{"formula": "hexagonal ScTaInC", "sg": "No. 187", "case": "neutral carbon vacancy defect (Vac_C), 32-atom supercell, elemental reference states", "xc": "DFT-PBE", "formation energy [eV]": 3.01}
{"formula": "triclinic SiGe", "sg": "No. 1", "case": "neutral germanium self-interstitial (Ge_i), supercell size: 48 atoms, chemical potential limit: Ge-rich", "xc": "PET-OMAD-S (machine-learned potential)", "formation energy [eV]": 3.16}
{"formula": "rhombohedral PtCuAl4", "sg": "No. 166", "case": "neutral interstitial carbon (C_i), 24-atom supercell, elemental reference states", "xc": "r2SCAN+SOC", "remark": "doubtful: it includes the strain energy of another functional's geometry", "formation energy [eV]": 2.38}
{"formula": "trigonal niobium disilicide (NbSi2)", "sg": "No. 153", "case": "neutral silicon vacancy defect (Vac_Si), supercell size: 27 atoms, chemical potential limit: Si-rich", "xc": "DFT-PBE", "formation energy [eV]": 2.56}